Calculations on tetragonal ordered Mg0.5Hg0.5S (space group P-4m2, No. 115) with r2SCAN yield a magnetization M of 0.00 μB per atom.
Calculations on monoclinic Sc16Co24Ir7As (space group C2/m, No. 12) with r2SCAN yield a magnetization M of 0.00 μB per atom.
With r2SCAN, we obtain for Os2BeGa (space group Fm-3m) (no spin) a compression modulus of 267 GPa.
Calculations on trigonal Ti8Ga4CN3 (space group P-3m1, No. 164) with r2SCAN yield a formation energy of -1.21 eV/atom.
Calculations on delta-Ni2Al3 with r2SCAN yield a spin polarization of the current (negative for minority spin) of 0.00 %, a smallest principal value of the plasma frequency tensor of 4.46 eV, a ħω_p (largest principal component) of 5.75 eV, a ρ0λ of 14.3 10⁻¹⁶ Ω m², a product of bulk resistivity and mean free path along the most favourable axis of 12.4 10⁻¹⁶ Ω m² and a product of bulk resistivity and mean free path along the least favourable axis of 20.9 10⁻¹⁶ Ω m².
With r2SCAN, we obtain for orthorhombic Sr3Hf2O7 (space group Ccce, No. 68) a mean atomic volume of 14.6 Å3/atom.
Calculations on tetragonal CuHg2GaTe4 (space group I-42m, No. 121) with HSE06 yield a calculated smallest direct gap of 0.53 eV and a calculated band gap with SOC of 0.25 eV.
With r2SCAN, we obtain for YFe2Al (space group P63/mmc) a mean atomic volume of 16.6 Å3/atom.
With r2SCAN, we obtain for orthorhombic ordered FeGa0.25Al0.75 (space group Pmmm, No. 47) a site magnetic moment (max.) of 2.51 μB, a Js of 0.00 T and a spin polarization ratio at the Fermi energy (absolute value) of 0.00 %.
Calculations on Li_i in rhombohedral Hf4CN3 (space group R-3m, No. 166) with r2SCAN yield a Li binding energy (one added atom) of -4.45 eV, an insertion voltage V_ins (one Li atom added) of -4.45 V, a V(host + one Li atom) − V(host) of 7.8 Å^3 and a total magnetic moment of the cell with one extra Li atom relative to the pristine cell of 0.00 μB.
With r2SCAN, we obtain for orthorhombic Y15MoPt16P16 (space group Fmm2, No. 42) a mean atomic volume of 18.8 Å3/atom.
Calculations on orthorhombic Ce2Ni3Si5 (space group Ibam, No. 72) with r2SCAN yield a compression modulus of 128 GPa.